Simulation summary

## 4H-silicon carbide (P6_3mc, No. 186), complex of a P substitutional on Si and a vanadium substitutional on Si, 4H polytype, charge +1, C1 symmetry, atom: the defect's P, with 4 C as neighbours
DFT-r2SCAN results
Einstein wavenumber ν̃_E in the stiffest direction with the remaining atoms held fixed: 527 cm-1
ν̃_E (intermediate-stiffness axis, all other atoms fixed): 512 cm-1
ν̃_E (softest axis, all other atoms fixed): 507 cm-1